## gas-phase reaction Zn(acac)2(NMe3) → Zn(acac)2 + NMe3, acac: acetylacetonato
ωB97M-V//PBE0-D3(BJ) results
remark: not checked against measurements
Gibbs free energy change of the reaction at 298 K and 1 bar: 8 kJ mol⁻¹
Gibbs free energy change of the reaction at 500 K and 1 bar: -25 kJ mol⁻¹